SCAN+rVV10 predicts that Ta3C2 (R-3c) has a formation energy of -0.60 eV per atom. HISS predicts that Ti3WZn2 (P4/mmm) has a calculated band gap of 0.00 eV. SevenNet-l3i5 (machine-learned potential) gives Hf2ZrVN2 (Pm) (remark: without LO-TO splitting) a highest zone-center phonon of 581 cm⁻¹. MACE-MPA-0+D3(BJ) (machine-learned potential) predicts that Sn2O3 (C2/m) (-1% (001) biaxial strain) has a lowest optical phonon at the zone centre (negative if imaginary) of 65.01 cm⁻¹. DFT-HSE06 gives La2PTe (R-3m) an elastic constant C13 of 50.55 GPa, an elastic constant C33 of 103.6 GPa, an elastic constant C44 of 54.64 GPa, a Poisson's ratio (Hill average) of 0.258, a longitudinal speed of sound in a polycrystal of 4.475 km/s and a transverse speed of sound in a polycrystal of 2.556 km/s. DFT-r2SCAN gives Ge9Sn5 (R3m) (remark: metallic, and in good metals electrons carry most of the heat; the lattice part leaves out scattering by electrons, so may be too high) a lowest optical phonon at the zone centre (negative if imaginary) of 29.47 cm⁻¹, a mean lattice thermal conductivity at 300 K of 20.34 W/(m K), a lattice thermal conductivity across the c axis at 300 K of 22.32 W/(m K) and a mean lattice thermal conductivity at 300 K with a single isotope of each element of 22.01 W/(m K). DFT-r2SCAN predicts that RbNa2SbO4 (I-42m) (+3% biaxial strain in the (001) plane, other dimensions held) has a mean distance to the nearest neighbour of 2.157 Å, a shortest distance from Rb to its first shell of neighbours of 2.975 Å and a longest distance from Rb to its first shell of neighbours of 3.165 Å. r2SCAN+D3(BJ) gives Bi3SbS4Br4 (P1) (+1.2% (100) biaxial strain) a volume of 28.3 Å³ per atom. DFT-r2SCAN predicts that SrYPtGa (Amm2) has a formation energy of -0.81 eV per atom. DFT-r2SCAN gives Ga5Sb3Se3 (Pmm2) (remark: doubtful) an electron effective mass of 0.19 electron masses. DFT-HSE06 gives ordered BaMg0.5Cd1.5Ge2 (C222) (-1% (001) biaxial strain) a calculated band gap of 0.00 eV. r2SCAN+SOC predicts that Pt5Au (Cmmm) has a density of states within about 0.2 eV of the Fermi level of 1.200 states/eV per atom. DFT-r2SCAN predicts that VFeRhPt (Pmmm) (uniaxial strain ε = +1% along [001]) (remark: doubtful) has a lowest optical phonon at the zone centre (negative if imaginary) of 114.5 cm⁻¹. DFT (LDA) predicts that Mg4RhAg (P4/mmm) (under 1.5 GPa) has a calculated band gap of 0.00 eV. PET-OMAD-S (machine-learned potential) gives HfNb3 (P4/mmm) a formation energy of 0.08 eV per atom. DFT-HSE06 gives NaGaGeO4 (I-4) an electron effective mass of 0.41 electron masses. DFT-r2SCAN gives RbTlPdF3Br (Pm) (-2% (001) biaxial strain) a lowest optical phonon at the zone centre (negative if imaginary) of 35.08 cm⁻¹, a mean electronic relative permittivity of 3.266 and a long-wavelength refractive index (mean over directions) of 1.807. MACE-MPA-0 (machine-learned potential) predicts that Sc2Hf2O5Se2 (I4/mmm) has a lowest optical phonon at the zone centre (negative if imaginary) of 46.81 cm⁻¹. DFT-r2SCAN predicts that BaMoN2 (P4/nmm) (constrained to the BaSnN2 lattice) has a mean distance to the nearest neighbour of 2.176 Å and a mean distance from the Mo site to its 5 nearest neighbours of 2.102 Å. MVS gives ordered YAgSe1.5S0.5 (Cm) an electron effective mass of 0.76 electron masses. DFT (LDA) gives LaYCN2O2 (P3m1) a calculated smallest direct gap of 3.747 eV. MS-PBEl predicts that MnGaGe (P4/nmm) has a magnetic moment of 0.78 μB per atom. As measured, it has a saturation moment per atom of 0.553 μB (Cu2Sb type). HSE06+D3(BJ) predicts that In3Te4 (R-3m) has a density of states within about 0.2 eV of the Fermi level of 0.175 states/eV per atom. HSE06+D3(BJ) gives AgAuS (P21/m) (+2% (100) biaxial strain) a calculated smallest direct gap of 0.473 eV, an energy relative to the unstrained cell of 2.445 meV/atom and a mean in-plane stress, positive in tension of 0.878 GPa. DFT-PBEsol predicts that 27R-SiC (R3m) (-1.6% (0001) biaxial strain) has a static dielectric constant of 10.5. Experimentally, unstrained SiC (hexagonal (α), P63mc) has a static permittivity of 10. DFT-HSE06 gives YNi2B2C (I4/mmm) (-1.2% (100) biaxial strain) a calculated band gap of 0.00 eV. Experimentally, unstrained YNi2B2C (I4/mmm) has a band gap of 0 eV (a metal, no gap). rVV10 gives Ga4TeSeS2 (Cm) (+2% biaxial strain in the (100) plane) a lowest optical phonon at the zone centre (negative if imaginary) of 55.31 cm⁻¹. PET-OMat-S (machine-learned potential) gives YTa2Rh3 (P4/mmm) a lowest optical phonon at the zone centre (negative if imaginary) of 50.09 cm⁻¹. DFT-r2SCAN predicts that TlInCd2F4Cl2 (I4mm) (under 4 GPa) has a volume of 19.6 Å³ per atom. HLE17 gives Ba2ZrSnN4 (I-4) an electron effective mass of 0.63 electron masses. PET-MAD-S 1.6 (machine-learned potential) gives SrN6 (Fddd) (under 7.5 GPa) (remark: without LO-TO splitting) a highest zone-center phonon of 2225 cm⁻¹. MACE-MPA-0+D3(BJ) (machine-learned potential) gives CuMn2InTe4 (I-42m) a volume of 30.4 Å³ per atom.